Computed values

- rhombohedral Al7PAs6 [R3m], neutral vacant As site (site 6 of 6), 42-atom cell, from the pure elements: r2SCAN E_f 4.6 eV
- tetragonal In2Ga4P3As3 [P-4m2], neutral H interstitial, 24-atom cell, from the pure elements: mBEEF (remark: doubtful: it includes the strain energy of another functional's geometry) E_f 1.8 eV
- tetragonal Ba2TiNbO6 [P4/mmm], neutral vacant O site (next to 2 Ti), 30-atom cell, from the pure elements: MACE-MPA-0 (machine-learned potential) E_f 5.7 eV
- tetragonal Ca4Au3Sb [I4/mmm], neutral vacant Ca site, 32-atom cell, from the pure elements: r2SCAN+SOC (remark: doubtful: it includes the strain energy of another functional's geometry) E_f 2.1 eV
- Sc6ReO12 [R-3], neutral O vacancy (3-fold site), 38-atom cell, from the pure elements: r2SCAN (remark: doubtful: the cell isn't fully relaxed) E_f 4.2 eV
- monoclinic Na3BS3 [C2/c], neutral F interstitial, 28-atom cell, from the pure elements: HSE06 (remark: doubtful: it includes the strain energy of another functional's geometry) E_f -1.4 eV
- triclinic In2AlPAs2 [P1], neutral vacant In site (site 4 of 4), 24-atom cell, from the pure elements: PBEsol+D3(BJ) (remark: doubtful: it includes the strain energy of another functional's geometry) E_f 3.8 eV
- monoclinic Ta3Nb2VC6 [C2/m], neutral vacant C site (site 2 of 2), 36-atom cell, from the pure elements: PET-MAD-S 1.6 (machine-learned potential) E_f 0.5 eV
- Hf2PtSe3Te3, neutral vacant Te site (site 1 of 3) in a sheet, 27-atom cell, from the pure elements: r2SCAN+SOC (remark: doubtful: it includes the strain energy of another functional's geometry) E_f 1.1 eV
- CaY2SnN [P4/mmm], neutral B interstitial, 30-atom cell, from the pure elements: LDA (remark: doubtful: it includes the strain energy of another functional's geometry) E_f 1.1 eV
- cubic La3AlO [Pm-3m], neutral Al-on-La antisite, 40-atom cell, from the pure elements: MACE-MPA-0 (machine-learned potential) E_f 1.4 eV
- tetragonal Ba4ZnAl [P4/mmm], neutral vacant Zn site, 24-atom cell, from the pure elements: MACE-MPA-0 (machine-learned potential) E_f 0.7 eV
- monoclinic HfGeO4 [C2/c], neutral vacant O site, 24-atom cell, from the pure elements: optB86b-vdW (remark: doubtful: it includes the strain energy of another functional's geometry) E_f 4.0 eV
- rhombohedral Zr4C2NO [R-3m], neutral vacant O site, 32-atom cell, from the pure elements: OFR2 (remark: doubtful: it includes the strain energy of another functional's geometry) E_f 4.8 eV
- monoclinic Nb3Mo5CN7 [Pm], neutral vacant Mo site (site 1 of 5), 32-atom cell, from the pure elements: r2SCAN+D3(BJ)-ATM (remark: doubtful: it includes the strain energy of another functional's geometry) E_f 3.7 eV
- monoclinic CdIn4Sb4Se [Cm], neutral Ar interstitial, 30-atom cell, from the pure elements: PBEsol E_f 1.5 eV
- rhombohedral Ti6NbMoC4 [R3m], neutral vacant Ti site (site 2 of 2), 24-atom cell, from the pure elements: r2SCAN E_f 4.2 eV
- trigonal HfSn3S3Se5 [P3m1], neutral vacant Se site (site 3 of 5), 36-atom cell, from the pure elements: optB88-vdW (remark: doubtful: it includes the strain energy of another functional's geometry) E_f 0.9 eV
- monoclinic Zr3NbCo8 [Cm], neutral vacant Zr site (next to 12 Co and 4 Zr), 36-atom cell, from the pure elements: HSE06 (remark: doubtful: it includes the strain energy of another functional's geometry) E_f 1.1 eV
- CdZnSeTe [I212121], neutral Zn-on-Cd antisite (site 2 of 2), 32-atom cell, from the pure elements: PBEsol E_f -0.1 eV
- EuBi2O4Br [P4/mmm], neutral Bi vacancy, 32-atom cell, from the pure elements: MACE-MPA-0 (machine-learned potential) E_f 5.3 eV
- hexagonal Ti2SnN [P63/mmc], neutral vacant Ti site, 32-atom cell, from the pure elements: HSE06 (remark: doubtful: it includes the strain energy of another functional's geometry) E_f 2.1 eV
- orthorhombic ordered AlP0.75As0.25 [Amm2], neutral P-on-Al antisite (site 1 of 5), 32-atom cell, from the pure elements: PET-OMat-S+D3(BJ) (machine-learned potential) E_f 2.7 eV
- PdCu2Se4 [Imma], neutral Pd vacancy, 28-atom cell, from the pure elements: LDA (remark: doubtful: it includes the strain energy of another functional's geometry) E_f 2.4 eV
- tetragonal Zr3Pd4Sb4 [I-42m], neutral Sb interstitial, 33-atom cell, from the pure elements: HSE06 (remark: doubtful: it includes the strain energy of another functional's geometry) E_f 2.4 eV
- orthorhombic Sc4In2AlN7 [Imm2], neutral vacant N site (site 2 of 7), 28-atom cell, from the pure elements: r2SCAN+D3(BJ) E_f 3.7 eV
- TaWS4 [Pmmn], neutral Ta-on-W antisite, 24-atom cell, from the pure elements: HSE06+D3(BJ) (remark: doubtful: it includes the strain energy of another functional's geometry) E_f -0.9 eV
- Ru2GaP [P4/mmm], neutral Ru vacancy, 32-atom cell, from the pure elements: LDA (remark: doubtful: it includes the strain energy of another functional's geometry) E_f 1.7 eV
- tetragonal TiPd4 [I4/m], neutral vacant Ti site, 30-atom cell, Pd-rich: PBEsol E_f 1.0 eV
- CdSb2 [I4122], neutral Sb-on-Cd antisite, 24-atom cell, Cd-rich: HSE06 (remark: doubtful: it includes the strain energy of another functional's geometry) E_f 1.8 eV
- TaNbMoAl9 [Cm], neutral Al vacancy (next to 8 Al, 3 Mo and 1 Ta), 36-atom cell, from the pure elements: SevenNet-0 (machine-learned potential) E_f 1.1 eV
- rhombohedral ZrCu9In2 [R-3m], neutral In-on-Cu antisite (site 3 of 3), 36-atom cell, from the pure elements: HSE06 (remark: doubtful: it includes the strain energy of another functional's geometry) E_f 0.5 eV